Simulation summary

Formula & Space group & Method & Result \\
\hline
K2TiO2Se & C2/c & r²SCAN & volume 20.6 Å3/atom \\
tetragonal BaGa$_2$IrMg & P4/mmm & r²SCAN & bulk modulus 74 GPa \\
monoclinic OP$_2$Sc$_6$ & P2$_1$/c & r²SCAN & N(E$_F$) 0.78 per eV per atom \\
cubic CdLi$_2$Sn & Fm-3m & r²SCAN & unscreened Drude plasma energy 6.54 eV; lowest plasmon energy 11.04 eV; plasmonic FOM (−Re ε/Im ε) at 633 nm 0.35; fraction of incident sunlight absorbed by an opaque specimen 30 %; fraction of daylight transmitted by a 10-nm-thick film 12 %; mean imaginary part of the interband dielectric function from 800 to 2500 nm 15 \\